Calculated properties

formula	symmetry	system	method	workfunction [eV]
UNiAs₂	P4/nmm	(112) face	r²SCAN	4.00